Simulation summary

WMoC [P21212], (010) surface, 10.5 Å film by PET-OMat-S (machine-learned potential) => surface energy 2.96 J/m²
Sn$_2$CuAu(001) surface [Pnnm], 8.6 Å film by MACE-MPA-0 (machine-learned potential) => surface energy 0.62 J/m²